DFT results

PbBi4Ta2O11Te (P2/c) by HSE06 -> calculated band gap 0.87 eV
KBa2AlTe4 (#62) by r²SCAN+rVV10 -> calculated band gap 2.47 eV
Ba16ScGa7Nb8O48 (#225) by HSE06 -> calculated band gap 4.66 eV
Zr3Ta2Ge3 (P63/mcm) by r2SCAN -> calculated band gap 0.00 eV